Calculated properties

formula, system, method, r_min(Mo–Al) measured from the solute [Å], r_min(Mo–Rh) measured from the solute [Å], Hirshfeld magnetic moment on the Mo solute atom [μB], Voronoi polyhedral volume of the Mo solute atom [Å^3]
"RhAl (CsCl prototype), Σ5 (310)[001] symmetric tilt GB, Mo on Rh site", "most stable site, one solute atom per 0.84 nm²", DFT-r2SCAN, 2.68, 3.01, 0.00, 15.6